Simulation summary

bare C54-TiSi2(001), surface Ti atom (bonded to 6 Si, and to N of the adsorbate; 0.1 Å below the adsorbate-free surface's top heavy atom) beside reacted NO (split into N (on Si and Ti) and O (on Si and Ti)), coverage 0.64 per nm² by PBEsol ΔSCF on r2SCAN+rVV10 geometries (remark: its lab check passed, but had no case like this; the thin slab distorts; the surface is metastable, as it has a lower form; other products may be lower) → Ti 2p3/2 CLS relative to the substrate component 0.52 eV
bare TiN(100), surface Ti atom (bonded to 5 N, and to Cl of the adsorbate; 0.1 Å above the adsorbate-free surface's top heavy atom) beside the adsorbed product of the step HfCl4 → HfCl3* + Cl*, coverage 0.86 per nm² by r2SCAN ΔSCF on r2SCAN+rVV10 geometries (remark: its lab check passed, but had no case like this; the program warned about the relaxation's electronic state; the product may have lower forms) → Ti 2p3/2 CLS relative to the substrate component 0.53 eV, Ti 2p3/2 initial-state shift vs. the substrate line 0.58 eV, Ti 2p3/2 final-state shift vs. the substrate line -0.05 eV